First-principles data

Formula & Case & Theory & Result \\
\hline
O in place of one N atom in the top plane of the N-terminated ε-TaN(10-11) surface & - & rev-vdW-DF2 & z(O) − z(top atoms of clean surface) 0.01 Å; Δr(O) relative to the lattice site 0.04 Å; O–Ta nearest-neighbour distance 2.02 Å; QTAIM charge of O -1.22 e; maximum relaxation distance of any host atom 0.06 Å \\
transition state for diffusion of O into the ferromagnetic Ni(111) surface & O areal density 2.1 nm⁻², path endpoints: lowest-energy subsurface sites ≤ 2.15 Å and 2.15–4.3 Å deep & rev-vdW-DF2 & z(O) − z(top atoms of clean surface) -1.80 Å; O–Ni nearest-neighbour distance 1.73 Å; QTAIM charge of O -0.90 e; change in the slab's magnetic moment -0.9 μB \\
atomic oxygen on Rh(110) & oxygen coverage of 1.6 nm⁻², most stable position & rev-vdW-DF2 & z(O) − z(top atoms of clean surface) 1.34 Å; O–Rh nearest-neighbour distance 1.88 Å; QTAIM charge of O -0.70 e \\
oxygen substituting for a single rhodium atom 0.5 Å beneath the silicon-terminated (011) surface of RhSi in the MnP structure & b < a < c setting, O relaxes off-site & rev-vdW-DF2 & z(O) − z(top atoms of clean surface) 0.96 Å; Δr(O) relative to the lattice site 1.65 Å; O–Si nearest-neighbour distance 1.72 Å; QTAIM charge of O -1.55 e; maximum relaxation distance of any host atom 1.04 Å \\